At the RPBE//rev-vdW-DF2 level, SiF3CH3 adsorbed on Pt(111) (remark: the same calculation in rev-vdW-DF2 missed its lab check) shows an adsorption energy (negative if bound) of 0.17 eV and a formation energy (against CH4(g), SiH4(g), HF(g) and H2(g)) of -3.20 eV. According to RPBE//rev-vdW-DF2, HCl adsorbed on the silicon-terminated (112) face of tetragonal WSi2 already covered with 8.0 chlorine atoms per square nanometer (simulation cell of 1.24 nm² in the surface plane) (remark: the same calculation in rev-vdW-DF2 missed its lab check on clean surfaces; the surface itself rearranges; the layer rearranges into a lower form than its reference; the layer has a lower arrangement that the search missed; may include a further rebuilding of the surface) has an adsorption energy (negative if bound) of 0.10 eV and a change in adsorption energy from the clean surface (positive if weaker) of 0.08 eV. According to HSE06-D3//r2SCAN+rVV10, SiMe3Cl adsorbed on fluorinated MgO(111), with 13.1 bridging F per nm² (intact molecule, surface coverage 1.09 nm^-2) (remark: not checked against measurements) has an adsorption energy (negative if bound) of -0.48 eV. According to optB88-vdW//rev-vdW-DF2, RhCl(PF3)2 adsorbed on the Rh(211) surface precovered with 7.9 × 10^14 O atoms/cm² (simulation cell of 1.78 nm² in the surface plane) (remark: the same calculation in rev-vdW-DF2 missed its lab check on clean surfaces; the surface itself rearranges; the layer rearranges into a higher form than its reference, and a lower one may exist; it may split as it lands) has an adsorption energy (negative if bound) of -2.69 eV.